Simulation summary

Compound, Symmetry, Case, Theory, Remark, Result
Ag8Ga intermetallic, I4/mmm, "neutral point defect H_i, 27-atom cell, Ga-rich", r2SCAN-L, doubtful: it includes the strain energy of another functional's geometry, defect formation energy 0.75 eV
HgTl4S2 (mercury thallium sulfide), P-1, -, MS-PBEl, doubtful, mean electron mass 0.22 m_e